First-principles data

| compound | system | theory | remark | C_Q(⁶⁷Zn) [MHz] |
|---|---|---|---|---|
| InGaZnO4 (amorphous, quench rate = 3 K/ps) | Zn atom (bonded to 4 O at 1.89 to 2.06 Å), defect-free, quenched sample 7 | LAK on r2SCAN geometries | such values missed their lab check; a learned potential made the glass; the sign means little, as η is near 1 | -21.8 |